Simulation summary

Task: estimate the LAK on r2SCAN geometries result for an O atom (bonded to 1 Ga and 3 Zn; 2.97 Å from the defect) at an O vacancy (charge +2; the missing O was bonded to 1 In, 2 Ga and 1 Zn; nearest metals In at 1.9 Å, Ga at 2.2 Å, Zn at 2.2 Å, Ga at 2.3 Å and Zn at 2.9 Å) in amorphous In-Ga-Zn oxide (In:Ga:Zn = 2:1:1) (remark: such values missed their lab check; a learned potential made the glass).
Answer: quadrupole coupling C_Q of ¹⁷O -1.91 MHz

Task: estimate the LAK on r2SCAN geometries result for an O atom (bonded to 3 Ga at 1.84 to 1.98 Å) in amorphous oxide with a metal composition of In:Ga:Zn = 1:4:1 (defect-free, quenched sample 5) (remark: such values missed their lab check; a learned potential made the glass).
Answer: quadrupole coupling C_Q of ¹⁷O 4.95 MHz

Q: What does r2SCAN meta-GGA give for an O atom (neighbours Ga at 1.89 Å (which has 4 O), Ga at 1.93 Å (4 O), Ga at 1.97 Å (5 O); 2.45 Å from the defect) at an O vacancy holding two H (charge 0; as two H on metals; the missing O was bonded to 3 Ga; nearest metals Ga at 1.6 Å, Ga at 2.1 Å, Ga at 2.4 Å, In at 3.3 Å and Ga at 3.4 Å) in amorphous indium gallium oxide with an atomic In:Ga ratio of 1:1 (remark: such values missed their lab check; a learned potential made the glass; includes a lasting rearrangement of the glass)?
A: The quadrupole coupling C_Q of ¹⁷O is 4.99 MHz and the field-gradient asymmetry η is 0.54.

Task: estimate the HSE06 on r2SCAN geometries result for an O atom (neighbours Zn at 1.98 Å (which has 4 O), In at 2.18 Å (5 O), In at 2.23 Å (6 O), Zn at 2.24 Å (3 O); 3.2 Å from the defect) at an O vacancy (charge 0; the missing O was bonded to 3 Zn; nearest metals Zn at 1.5 Å, Zn at 1.7 Å, Zn at 1.7 Å, Zn at 2.9 Å and Zn at 3.2 Å) in amorphous In-Zn oxide (In:Zn = 1:2) (remark: such values missed their lab check; a learned potential made the glass).
Answer: quadrupole coupling C_Q of ¹⁷O 2.22 MHz and field-gradient asymmetry η 0.41

Task: estimate the r2SCAN with semicore states result for an O atom (bonded to 3 Ga at 1.83 to 1.93 Å) in a-Ga₂O₃ (defect-free, quenched sample 6) (remark: such values missed their lab check; a learned potential made the glass).
Answer: quadrupole coupling C_Q of ¹⁷O 5.66 MHz

Q: What does r2SCAN meta-GGA give for an O atom (bonded to 1 In and 2 Ga; 3.27 Å from the defect) at interstitial H (charge -1; as a hydroxyl; nearest metals Zn at 2.4 Å, Ga at 2.4 Å, Zn at 2.4 Å, Zn at 2.7 Å and Ga at 3.1 Å) in amorphous oxide with a metal composition of In:Ga:Zn = 2:1:3 (remark: such values missed their lab check; a learned potential made the glass; it may ionize in a larger cell; metals trap two of the electrons, and in HSE06 such forms are almost never as stable as charge +1)?
A: The quadrupole coupling C_Q of ¹⁷O is 4.70 MHz and the field-gradient asymmetry η is 0.57.

Task: estimate the HSE06 on r2SCAN geometries result for an O atom (bonded to 2 Ga and 1 Zn; 3.97 Å from the defect) at an O vacancy (charge +2; the missing O was bonded to 2 Ga and 2 Zn; nearest metals Ga at 2.1 Å, Ga at 2.3 Å, Zn at 2.4 Å, Zn at 2.7 Å and Ga at 3.6 Å) in amorphous gallium zinc oxide with an atomic Ga:Zn ratio of 2:1 (remark: such values missed their lab check; a learned potential made the glass).
Answer: quadrupole coupling C_Q of ¹⁷O 4.73 MHz

Task: estimate the HSE06 on r2SCAN geometries result for an O atom (bonded to 3 Ga; 3.57 Å from the defect) at interstitial H (charge +1; as a hydroxyl; nearest metals Ga at 2.3 Å, Zn at 2.3 Å, Ga at 2.7 Å, Ga at 3.0 Å and Ga at 3.6 Å) in amorphous gallium zinc oxide with an atomic Ga:Zn ratio of 5:1 (remark: such values missed their lab check; a learned potential made the glass).
Answer: quadrupole coupling C_Q of ¹⁷O 5.90 MHz

Task: estimate the HSE06 on r2SCAN geometries result for an O atom (bonded to 1 Ga and 2 Zn; 2.89 Å from the defect) at an O vacancy holding one H (charge +1; as H on metal; the missing O was bonded to 1 In, 1 Ga and 2 Zn; nearest metals Ga at 1.8 Å, Zn at 2.0 Å, In at 2.5 Å, Zn at 2.6 Å and Ga at 3.2 Å) in amorphous oxide with a metal composition of In:Ga:Zn = 1:1:4 (remark: such values missed their lab check; a learned potential made the glass).
Answer: quadrupole coupling C_Q of ¹⁷O 5.88 MHz

Q: What does HSE06 on r2SCAN geometries give for an O atom (bonded to 2 In and 1 Ga; to 3 In without the defect; 2.90 Å from the defect) at interstitial H (charge -1; as a hydroxyl; nearest metals Ga at 2.4 Å, In at 2.5 Å, In at 2.6 Å, In at 2.6 Å and In at 2.9 Å) in amorphous In-Ga oxide (In:Ga = 2:1) (remark: such values missed their lab check; a learned potential made the glass; it may ionize in a larger cell; metals trap two of the electrons, and in HSE06 such forms are almost never as stable as charge +1)?
A: The quadrupole coupling C_Q of ¹⁷O is 5.62 MHz.

Q: What does LAK on r2SCAN geometries give for an O atom (bonded to 4 In at 2.06 to 2.23 Å) in amorphous In-Ga-Zn oxide (In:Ga:Zn = 4:1:1) (defect-free, quenched sample 6) (remark: such values missed their lab check; a learned potential made the glass)?
A: The quadrupole coupling C_Q of ¹⁷O is 2.13 MHz.

Task: estimate the r2SCAN meta-GGA result for an O atom (bonded to 4 Zn; 3.30 Å from the defect) at an O vacancy holding two H (charge 0; as two H on metals; the missing O was bonded to 4 Zn; nearest metals Zn at 2.0 Å, Zn at 2.1 Å, Zn at 2.4 Å, Zn at 2.8 Å and Zn at 2.9 Å) in amorphous gallium zinc oxide with an atomic Ga:Zn ratio of 1:5 (remark: such values missed their lab check; a learned potential made the glass; includes a lasting rearrangement of the glass).
Answer: quadrupole coupling C_Q of ¹⁷O 2.00 MHz and field-gradient asymmetry η 0.87